Calculated properties

Within hybrid DFT (HSE06), In incorporated on the Si site in amorphous O66.67Hf16.67Si16.67 (mean over sites) (remark: this method failed its lab check; a learned potential made the glass) is found to have a transition level (-/3-) above Ev of 4.57 eV and a transition level (-/3-) below Ec of 1.37 eV. A Ti interstitial in amorphous O71.43Ta28.57 (mean over sites) was studied in hybrid DFT (HSE06) (remark: this method failed its lab check; a learned potential made the glass), where its donor level (+/0) above Ev equals 4.54 eV, its donor ionization energy (+/0) equals 0.35 eV, its transition level (3+/+) above Ev equals 3.97 eV and its transition level (3+/+) below Ec equals 0.91 eV. Within DFT (r2SCAN), a Ni interstitial in amorphous O60Al40 (mean over sites) (remark: the same calculation in HSE06 failed its lab check; a learned potential made the glass) is found to have a triple donor level (3+/2+) above Ev of -0.56 eV, a double donor level (2+/+) above Ev of 1.72 eV and a donor level (+/0) above Ev of 3.08 eV. Pt incorporated on the Ga site in amorphous O60Ga40 (mean over sites) was studied in hybrid DFT (HSE06) (remark: this method failed its lab check; a learned potential made the glass), where its donor level (+/0) above Ev equals 2.21 eV, its donor ionization energy (+/0) equals 1.54 eV, its acceptor ionization energy (0/-) equals 2.58 eV, its acceptor level (0/-) below Ec equals 1.17 eV, its transition level (+/-) above Ev equals 2.39 eV and its transition level (+/-) below Ec equals 1.35 eV.